When Al2FeGe [Immm, No. 71] is calculated with r²SCAN, the largest local moment is 1.82 Bohr magnetons, the saturation magnetic polarisation Js is 0.00 T, the abs(P(EF)) is 0.00 % and the energetic preference for ferromagnetism over the lowest-lying alternative ordering is -106.9 meV per magnetic atom. We ran diffusion Monte Carlo on cohesion (with LDA's fixed nodes, against r2SCAN) on spinel Sc2MgS4 and found that its DMC correction to E_coh is -0.14 eV per atom.